LDA predicts that the (110) surface of Ti2NbN3 in I4/mmm (4.3 Å film) has a work function of 2.84 eV.

PBE predicts that the neutral point defect V_Te in a sheet of ordered PtSe1.5Te0.5 (supercell of 24 atoms) (remark: doubtful) has a work function of 4.77 eV.

r2SCAN gives the (110) AlPdLi2 surface in F-43m (thickness t = 4.3 Å) a work function of 3.55 eV.

revTPSS predicts that the (001) surface of SrSi2 in P4332 (4.9 Å film) has a work function of 3.26 eV.

vdW-DF-cx gives the (110) surface of NiRu in P4/mmm (7.2 Å film) a work function of 5.14 eV.

r2SCAN gives the (001) surface of C49 HfSi2 in Cmcm (9.1 Å film) a work function of 4.42 eV. Experimentally, HfSi2 (Cmcm) has a work function of 4.51 eV (298 K).

PBEsol predicts that the (10-10) V3Ta2Si surface in P63/mmc (thickness t = 4.2 Å) has a work function of 4.44 eV.

PBE gives the (100) FeLiP surface in P4/nmm (thickness t = 7.4 Å) (remark: doubtful) a work function of 4.27 eV.

r2SCAN gives the (11-20) surface of TaSi3C2Ge2 in P3m1 (5.1 Å film) a work function of 4.68 eV.

WC gives a (100) film of titanium monosilicide (thickness of about 10 Å, with substitution of the outermost Si by Al) a work function of 3.01 eV.

WC gives the (100) InAu3 surface in Pmmn (thickness t = 9.4 Å) a work function of 4.93 eV.

LDA gives the (110) FeMn surface in P4/mmm (thickness t = 5.1 Å) (remark: doubtful) a work function of 4.48 eV.